Computed values

splitting of chemisorbed COH into adsorbed CO and a hydrogen adatom on Al-terminated Ni2Al3(10-11) was studied in harmonic transition-state theory on r2SCAN+rVV10//rev-vdW-DF2 (remark: the same calculation in rev-vdW-DF2 missed its lab check on barriers), where its log10 of the forward rate constant in s⁻¹ (200 °C) equals 0.2, its log10 of the forward rate constant in s⁻¹ (300 °C) equals 2.3, its log10 of the forward rate constant in s⁻¹ (400 °C) equals 3.8 and its log10 of the backward rate constant in s⁻¹ (300 °C, per site at unit coverages) equals -4.1.

A substitutional Si impurity at the P site (Si_P) in InP (indium phosphide) (charge 0, spin 1/2, about Cs symmetry, nucleus: P with 4 In at 2.56 to 2.59 Å, 4.14 Å from the atom with the most spin, mean of 2 alike) was studied in PBEsol on HSE06 geometries (remark: sensitive to the k-mesh), where its net spin on the atom (in its Voronoi cell) equals 0.044 electrons.

Within HSE06-D3(BJ)//r2SCAN+rVV10, the reaction Ge-O-H* + Zr(NMe2)4 → Ge-O-Zr(NMe2)3* + HNMe2 (next cycle's ligand exchange; following O-H* + GeCl4 → O-GeCl3* + HCl and then O-GeCl3* + H2O → O-GeCl2(OH)* + HCl and then O-GeCl2(OH)* + H2O → O-GeCl(OH)2* + HCl and then O-GeCl(OH)2* + H2O → O-Ge(OH)3* + HCl; the grafted Ge is bonded to one O of the surface) on α-cristobalite SiO2(101) with 4.9 single silanols per nm² (1.63 nm² cell) is found to have a calculated gap of the thin slab with its surface states (before the step) of 7.57 eV, a highest occupied level of the slab (before the step, relative to vacuum) of -9.01 eV, a lowest unoccupied level of the slab (before the step, relative to vacuum) of -1.44 eV, a calculated gap of the thin slab with its surface states (after the step, with any gaseous product gone) of 4.50 eV, a highest occupied level of the slab (after the step, with any gaseous product gone, relative to vacuum) of -5.68 eV and a lowest unoccupied level of the slab (after the step, with any gaseous product gone, relative to vacuum) of -1.18 eV.

Within HSE06 ΔSCF, an O atom (bonded to 2 Si at 1.64 to 1.66 Å with an angle of 163°; 3.5 Å from the defect's centre; 1.0 Å into the amorphous SiO2 from the interface at the Si face (0001) of 4H-SiC) at an O vacancy with added F (charge +1; 0.9 Å into the amorphous SiO2 from the interface at the Si face (0001) of 4H-SiC) in a stack of SiO2 on the polar faces of 4H-SiC (remark: atoms' shifts narrowly missed their lab check; one small model of the interface) is found to have a core-level O 1s binding-energy shift (relative to the mean line inside the amorphous SiO2 without the defect) of -0.05 eV.

the reaction Al(CH3)3I* + MoO2I* → Al(CH3)2I* + MoO2(CH3)I* on Mo(111) was studied in RPBE//rev-vdW-DF2 (remark: this method puts whole depositions too far uphill; a pose with a barely broken bond is lower), where its reaction energy (each species adsorbed separately) equals -1.06 eV.

Within harmonic transition-state theory on r2SCAN+rVV10//rev-vdW-DF2, the reaction Mo((CH3)3CN)2(N(CH3)2)2* → Mo((CH3)3CN)2(CH3NCH2)(N(CH3)2)* + H* on Si-terminated tetragonal MoSi2(112) precovered with 4.8 Cl per nm² (1.65 nm² cell) (remark: the same calculation in rev-vdW-DF2 missed its lab check on clean surfaces' barriers; the surface itself rearranges; the layer rearranges into a higher form than its reference, and a lower one may exist; any barrier to entering the layer is left out; may be too fast, as any rise to the separated fragments isn't counted) is found to have a log10 of the reaction probability per collision from the gas (300 °C, if the layer doesn't block it) of -9.1.

solid C4ClF10Sb (SMILES FC(F)(F)[C](F)(F)[Sb]([Cl])[C](F)(F)C(F)(F)F) (molecular crystal, space group P21/c, 4 formula units per primitive cell) was studied in PBE0-D4//rev-vdW-DF2 (remark: the same calculation in rev-vdW-DF2 missed its lab check on differences between like compounds; melting and decomposition are ignored; the crystal's bond lengths may be wrong, to judge by measurements), where its log10 of the vapor pressure in Pa (-50 °C) equals 2.5, its log10 of the vapor pressure in Pa (0 °C) equals 5.1, its log10 of the vapor pressure in Pa (25 °C) equals 6.1, its log10 of the vapor pressure in Pa (50 °C) equals 6.9 and its sublimation temperature at a vapor pressure of 1 Torr equals 218 K.

F-exchanged β-Si3N4(10-10) (initially 4.5 NH2 and 4.5 NH per nm², 1.5 NH2 per nm² replaced by F) (1.32 nm² cell) was studied in RPBE//r2SCAN+rVV10, where its shift of the vacuum level from the unmodified surface (against the potential deep in the slab) equals 0.39 eV.

Within PBEsol ΔSCF on r2SCAN geometries, a F–La defect pair (F_O–La_Hf) in monoclinic hafnia (charge -2, on the O site with 3 Hf at 2.04 to 2.14 Å, atom: O with 2 Hf at 1.98 to 2.07 Å and 1 La at 2.23 Å, 2.2 Å from the defect) (remark: such values missed their lab check) is found to have a core-level O 1s binding-energy shift (relative to the same site in the perfect crystal) of -0.74 eV and a core-level O 1s binding-energy shift (relative to the mean over O's sites in the perfect crystal) of -0.98 eV.

gaseous Hf(NiPr2)(OMe)3 (name: (diisopropylamido)trimethoxohafnium) was studied in ωB97M-V//ωB97X-D3(BJ) (remark: not checked against measurements; the ion is at best metastable), where its adiabatic electron affinity equals -0.74 eV and its anion vertical detachment energy equals 0.37 eV.

Within HSE06 ΔSCF on r2SCAN+rVV10 geometries, an O atom (in HO3; bonded to H and O) of reacted O3 (turned into HO3 (with H from the slab, on Ge)) on 2×1-reconstructed Ge(100) slab with both atoms of every dimer singly H-terminated (coverage 0.78 per nm²) (remark: other products may be lower; less sure, as electrons probably drifted into a level that the hole pulls down) is found to have a core-level O 1s binding energy (from the vacuum level of the adsorbate-free surface, calibrated to one measured line) of 537.76 eV.

Al(C2H5)2I* dissociating to Al(C2H5)2* + I* on Al/Cu-terminated η2-CuAl(001) (b < c < a) was studied in harmonic transition-state theory on optB88-vdW//rev-vdW-DF2 (remark: the same calculation in rev-vdW-DF2 missed its lab check on barriers; the saddle has no imaginary mode on a rigid slab), where its log10 of the forward rate constant in s⁻¹ (200 °C) equals 8.8, its log10 of the forward rate constant in s⁻¹ (300 °C) equals 9.5, its log10 of the forward rate constant in s⁻¹ (400 °C) equals 10.0, its log10 of the backward rate constant in s⁻¹ (300 °C, per site at unit coverages) equals 9.8 and its log10 of the reaction probability per collision from the gas (300 °C) equals 0.0.

Within r2SCAN+rVV10, the band of the antisymmetric C-H stretch of CH3 bonded to In (4 modes per cell) at the reacting site after the step InMe3 → InMe2* + Me* on Ru(0001) surface with a (2×2) overlayer of O in hcp hollows at 0.25 ML coverage (1.0 nm² cell) (remark: not checked against measurements; the product may have lower forms) is found to have an infrared intensity (per cell, field normal to the surface) of 7.9 km/mol.

the reaction cyclo[CH2CH2CH2CH2CH2]* → cyclo[CH2CH2CH2CH2CH]* + H* on Rh(100) was studied in RPBE//rev-vdW-DF2 (remark: the reactant is unbound in this method, so this means little), where its activation barrier from the adsorbed reactant equals 0.68 eV.

Si(OH)2F-GeH3 + H2O in water, first intermediate of Si-Ge bond hydrolysis (cluster model of SiGe) (3 further explicit waters, in pure water, associative path; at this point: adduct) was studied in B3LYP-D4/C-PCM, where its Si-Ge distance (bond to the leaving group) equals 2.403 Å.

An H atom (of a hydroxyl; nearest O at 0.979 and 1.91 Å; its O has Zn at 1.95 Å (which has 4 O), Zn at 1.95 Å (4 O), In at 2.64 Å (4 O)) at interstitial H (charge -1; as a hydroxyl; nearest metals Zn at 2.3 Å, Zn at 2.4 Å, Ga at 2.6 Å, Zn at 2.8 Å and Ga at 3.1 Å) in non-crystalline In–Ga–Zn oxide with [In]:[Ga]:[Zn] = 1:2:1 was studied in HSE06 on r2SCAN geometries (remark: such values missed their lab check, which had only other elements; a learned potential made the glass; metals trap two of the electrons, and in HSE06 such forms are almost never as stable as charge +1), where its quadrupole coupling C_Q of ²H equals 0.252 MHz and its field-gradient asymmetry η equals 0.10.

gaseous MoCl3(PMe3) (name: trichloro(trimethylphosphine)molybdenum) was studied in binary-encounter-Bethe (BEB) theory on G0W0 levels//ωB97X-D3(BJ) (remark: not checked against measurements; a ground state's spin is unsure), where its peak total electron-impact ionization cross section equals 29.9 Å² and its electron energy at the peak of the ionization cross section equals 68 eV.

A Ga atom (bonded to 4 O; 3.69 Å from the defect) at an O vacancy (charge 0; the missing O was bonded to 2 In and 2 Ga; nearest metals Ga at 1.8 Å, In at 1.9 Å, Ga at 2.4 Å, In at 2.6 Å and Ga at 3.4 Å) in amorphous InGaZnO4 of low density (5.53 g/cm³) was studied in HSE06 on r2SCAN geometries (remark: such values missed their lab check; a learned potential made the glass), where its quadrupole coupling C_Q of ⁷¹Ga equals 20.9 MHz.

MgZnO2 (Pmc21) with Si on 3.12% of the Mg sites (6.6×10²⁰ cm⁻³) (ordered alloy, periodic array of neutral dopants, at the undoped r2SCAN lattice) was studied in r2SCAN meta-GGA (remark: the same calculation in HSE06 missed its lab check), where its change from spin-orbit coupling in the optical effective mass (undoped host with as many electrons in rigid bands) equals 0.0 %.

Within PBEsol on HSE06 geometries, a substitutional Co impurity at the La site (Co_La) in hexagonal lanthana (P-3m1) (charge -1, spin 3/2, about C3v symmetry, nucleus: O with 1 Co at 2.08 Å and 4 La at 2.33 to 3.24 Å, 2.08 Å from the atom with the most spin) is found to have an isotropic ¹⁷O hyperfine coupling a of -11.1 MHz, an axial ¹⁷O hyperfine coupling b (A∥ = a + 2b) of -3.76 MHz, a quadrupole coupling eQVzz/h of ¹⁷O of -3.27 MHz and a net spin on the atom (in its Voronoi cell) of 0.075 electrons.

A Ga atom (with a share of the trapped electrons; neighbours O at 1.86, 1.86 and 1.88 Å; nearest metal Ga at 2.39 Å; 2.31 Å from the defect) at interstitial H (charge -1; as a hydroxyl; nearest metals Ga at 2.3 Å, Ga at 2.5 Å, Ga at 2.6 Å, Zn at 2.6 Å and In at 2.6 Å) in non-crystalline In–Ga–Zn oxide with [In]:[Ga]:[Zn] = 2:1:2 was studied in HSE06 ΔSCF on r2SCAN geometries (remark: not checked against measurements; a learned potential made the glass; metals trap two of the electrons, and in HSE06 such forms are almost never as stable as charge +1; includes a lasting rearrangement of the glass; without the cell's charged background, about 0.2 eV higher per unit of positive charge), where its core-level Ga 2p binding-energy shift (relative to its element's mean in the defect-free film) equals -0.40 eV.

Within HSE06-D3(BJ)//r2SCAN+rVV10, the reaction Hf* + 4 F* + 3 CH4(g) → Hf vacancy + HfF(CH3)3(g) + 3 HF(g) at a top Hf atom (originally bonded to 6 F) on HfF4(-111) (1.78 nm² cell) (remark: r2SCAN+rVV10 missed its lab check on which materials etch) is found to have an overall reaction energy per atom removed of 9.65 eV.

The reaction In* + 3 F* + 3 H2O(g) → In vacancy + In(OH)3(g) + 3 HF(g) at a top In atom (originally bonded to 6 F) on InF3(01-12) (1.17 nm² cell) was studied in HSE06-D3(BJ)//r2SCAN+rVV10 (remark: r2SCAN+rVV10 missed its lab check on which materials etch), where its overall reaction energy per atom removed equals 5.66 eV.

Within LAK on r2SCAN geometries, InGaZnO4:W (R3m) at a doping concentration of 7.7×10²⁰ cm⁻³ (6.25% of Ga replaced) (crystal with Ga and Zn in separate layers, periodic array of neutral dopants, at the undoped r2SCAN lattice, site symmetry 3m, no spin-orbit coupling) (remark: not checked against measurements; another form is close in energy, and other methods may prefer it) is found to have a mean energy of the second-lowest majority-spin W d level in the conduction band (above the valence band edge) of 3.79 eV, a bottom of the second-lowest majority-spin W d level in the conduction band (above the valence band edge) of 3.76 eV, a top of the second-lowest majority-spin W d level in the conduction band (above the valence band edge) of 3.86 eV, a filling of the second-lowest majority-spin W d level in the conduction band of 0.0 % and a share on W of the second-lowest majority-spin W d level in the conduction band of 61 %.

Mg on B's site in BN (F-43m) (charge +1, spin 1, about C3v symmetry, nucleus: N with 4 B at 1.55 to 1.57 Å, 2.37 Å from the atom with the most spin, mean of 3 alike) was studied in r2SCAN on HSE06 geometries (remark: probably depends on the cell's size; in a test radical the isotropic part was over 25% off the all-electron value), where its isotropic ¹⁴N hyperfine coupling a equals 1.84 MHz and its axial ¹⁴N hyperfine coupling b (A∥ = a + 2b) equals 1.24 MHz.

Within TASK on r2SCAN geometries, Zn2SnO4 (P4122) with In on 3.12% of the Zn sites (7.7×10²⁰ cm⁻³) (periodic array of neutral dopants, site beside 6 O, at the undoped r2SCAN lattice, site symmetry 2, no spin-orbit coupling) (remark: the same calculation in HSE06 missed its lab check; another form is close in energy, and other methods may prefer it) is found to have a calculated change in the band gap (undoped host with as many electrons in jellium) of -0.028 eV, a rise of the absorption edge (undoped host with as many electrons in jellium) of 0.858 eV, an optical effective mass (undoped host with as many electrons in jellium) of 0.414 m_e and a unscreened plasma energy (undoped host with as many electrons in jellium) of 1.60 eV.

H* on Ir(211) at an acac* precoverage of 1.6 nm⁻² (1.82 nm² cell, acac: acetylacetonate) was studied in rev-vdW-DF2 (remark: this method missed its lab check on clean surfaces; the layer has a lower arrangement that the search missed; the search may have missed a lower arrangement of the layer; the clean surface's cell may differ in width), where its change in adsorption energy from the clean surface (positive if weaker) equals 0.03 eV.

Within LAK on r2SCAN geometries, a Zn atom (bonded to 3 O; to 4 O without the defect; 3.26 Å from the defect) at an O vacancy (charge +2; the missing O was bonded to 3 Zn; nearest metals Zn at 1.8 Å, Zn at 1.9 Å, Ga at 3.0 Å, Ga at 3.1 Å and Ga at 3.2 Å) in amorphous ternary oxide containing gallium and zinc in a mole ratio of 1 to 2 (remark: such values missed their lab check; a learned potential made the glass; includes a lasting rearrangement of the glass) is found to have a quadrupole coupling C_Q of ⁶⁷Zn of 54.1 MHz.

gaseous SiCpH3 (name: (cyclopentadienyl)silane) was studied in binary-encounter-Bethe (BEB) theory on G0W0 levels//ωB97X-D3(BJ) (remark: this method missed its lab check), where its peak total electron-impact ionization cross section equals 16.7 Å².

Os diffusion by exchange with a vacancy in WC (tungsten carbide) (P-6m2) (on C's site, paired with a vacancy of C) was studied in optB86b-vdW on r2SCAN geometries (remark: the same calculation in r2SCAN missed its lab check; an upper bound), where its activation energy of diffusion at a fixed vacancy concentration equals 2.25 eV.

Within r2SCAN+rVV10, a bilayer of GaSe-type Ga2SeTe (Se-Ga-Ga-Te from the bottom) on SnSe2 with its upper layer shifted 5/12 of the cell's long diagonal from AbC CaaC stacking (sites lettered from the bottom, anions in capitals, strained to a common lattice, AbC AbbA is at 1/3) (remark: not checked against measurements) is found to have an energy relative to AbC AbbA stacking of 10.82 meV per unit cell, an interlayer spacing between the facing atomic planes of 3.230 Å and an electrostatic potential step (vacuum above minus below) of 416.8 mV.

A Zn atom (bonded to 4 O; 2.92 Å from the defect) at interstitial H (charge -1; as a hydroxyl; nearest metals Zn at 2.4 Å, Zn at 2.5 Å, Zn at 2.5 Å, Ga at 2.5 Å and Zn at 2.9 Å) in non-crystalline In–Ga–Zn oxide with [In]:[Ga]:[Zn] = 1:1:2 was studied in r2SCAN meta-GGA (remark: such values missed their lab check; a learned potential made the glass; it may ionize in a larger cell; metals trap two of the electrons, and in HSE06 such forms are almost never as stable as charge +1), where its quadrupole coupling C_Q of ⁶⁷Zn equals -8.4 MHz and its field-gradient asymmetry η equals 0.83.